hydroxylated monoclinic ZrO2(-111), with 4.5 bridging OH per nm², surface Zr atom (bonded to 7 O, and to O of the adsorbate; 1.7 Å below the adsorbate-free surface's top heavy atom) beside intact adsorbed Si(nPr)(OMe)3, coverage 0.75 per nm² by r2SCAN ΔSCF on r2SCAN+rVV10 geometries (remark: its lab check passed, but had no case like this; its calibration, in a metal, may not carry over; a bond of the surface opens; less sure for a transition metal in a compound) => Zr 3d5/2 binding energy (referenced to the vacuum level of the adsorbate-free surface, calibrated to one measured line) 186.43 eV